With PBE, we obtain for orthorhombic BaSrZr2O6 (barium strontium zirconium oxide) (space group Amm2) (shear strain of +2.25% between the [100] and [010] directions) (remark: doubtful) a directionally averaged hole effective mass (harmonic mean) of 1.342 mₑ.
Calculations on W2SeTe3 (space group P-6m2) (P3m1 order with 0% unlike pairs) with rVV10 (remark: doubtful: the gap is so narrow that the bands may be inverted) yield a directionally averaged hole effective mass (harmonic mean) of 0.606 mₑ.
With r2SCAN, we obtain for thortveitite-type magnesium diarsenate (space group C2/m) a directionally averaged hole effective mass (harmonic mean) of 1.387 mₑ.
Calculations on hexagonal SnZnS2 (tin zinc sulfide) (space group P-6m2) with rev-vdW-DF2 (remark: doubtful) yield a directionally averaged hole effective mass (harmonic mean) of 1.298 mₑ.